First-principles data

With HISS, we obtain for interstitial oxygen close to the interface between Al2SiO5 and GaN(0001) (1.3 Å into amorphous Al2SiO5 from interface 2 (N face, (000-1), of GaN against Al2SiO5), bonded to 2 Al + 1 Si at charge +2 and to 3 Al at charge -2) (remark: one site in one model; includes a wider rearrangement of the stack; the defect moves or rebonds away from this site; its depth differs with its charge; the same calculation in HSE06 missed its lab check) an ε(0/-2) − E_VBM, GaN of 2.11 eV.
With HSE06, we obtain for substitutional C on the Ga site near the interface of Si3N4 on the polar faces of GaN (depth 0.5 Å in the GaN, Ga-polar (0001) face against Si3N4, interface 1) (remark: one site in one model; one charge is only metastable; this method missed its lab check) an ε(+1/0) − E_VBM, GaN of 3.28 eV.
With TASK, we obtain for N substituting for O near the interface of Al2O3 on GaN(0001) (amorphous Al2O3 on GaN(000-1) (N face), interface no. 2, 4.6 Å from the interface into the Al2O3, site with 3 Al nearest neighbours) (remark: one site in one model; the same calculation in HSE06 missed its lab check) an ε(+1/0) − E_VBM, GaN of 0.64 eV and an ε(0/-1) − E_VBM, GaN of 1.09 eV.
With TASK, we obtain for a Ga vacancy near the SiO2/GaN interface, polar faces (0.6 Å into the GaN from interface 1 (Ga-face (0001) GaN against SiO2), site bonded to 3 N + 1 O) (remark: one site in one model; a metastable level in HSE06; a nearby site is lower; a lower state of another sort isn't counted; includes a wider rearrangement of the stack; the same calculation in HSE06 missed its lab check) an ε(-1/-2) − E_VBM, GaN of 1.46 eV.
Calculations on vacant O site near the boundary between HfO2 and GaN(0001) (interface 1 between GaN (Ga face, (0001)) and amorphous HfO2, 0.8 Å into the HfO2, mixed site with 1 Ga and 2 Hf neighbours) with HISS (remark: one site in one model; includes a wider rearrangement of the stack; not converged with the cell's size; a lower structure may be missing; the same calculation in HSE06 missed its lab check) yield an ε(+2/0) − E_VBM, GaN of 2.43 eV.
Calculations on V_Ga near the interface of pseudomorphic Al0.5Ga0.5N on GaN(0001) (Al0.5Ga0.5N side of interface 2, which is the N-polar (000-1) face of GaN, 1.0 Å in, 4 N nearest neighbours) with HSE06 (remark: one site in one model; a metastable level; a broken-symmetry spin state; this method missed its lab check) yield an ε(+1/0) − E_VBM, GaN of 0.61 eV, a trap depth below the GaN conduction band edge, +1/0 transition of 2.60 eV, an ε(+1/0) − E_VBM, Al0.5Ga0.5N of 0.98 eV and a trap depth below the Al0.5Ga0.5N conduction band edge, +1/0 transition of 3.17 eV.
With TASK, we obtain for O on N's site with added H near the interface of pseudomorphic Al0.25Ga0.75N on GaN(0001) (3.4 Å into the Al0.25Ga0.75N from interface 1, the Ga face, (0001), of GaN against Al0.25Ga0.75N) (remark: one site in one model; its depth differs with its charge; the same calculation in HSE06 missed its lab check) an ε(+2/0) − E_VBM, GaN of 2.01 eV.